DFT results

Crystal, Symmetry, Functional, Result
Rb2Sb4S7, P-1, r2SCAN+rVV10, net magnetization 0.00 μB/atom
YPt2Ge, Pnma, r2SCAN, ρ 12.57 g/cm3; E_hull (compound itself excluded from the hull) -16 meV/atom; atomization energy per atom 5.94 eV/atom; electronic density of states at the Fermi level N(E_F) 0.32 per eV per atom